At the r2SCAN+rVV10 level, ZrGeTeSe3 [Cmc21] (evaluated at temperature T = 600 K) shows a 50% thermal conductivity accumulation frequency at 100 nm grain size of 46 1/cm and a 90% thermal conductivity accumulation frequency at 100 nm grain size of 96 1/cm.
At the r2SCAN+rVV10 level, CuBiO2 [P21/m] (evaluated at temperature T = 600 K) shows a 50% thermal conductivity accumulation frequency at 100 nm grain size of 45 1/cm and a 90% thermal conductivity accumulation frequency at 100 nm grain size of 210 1/cm.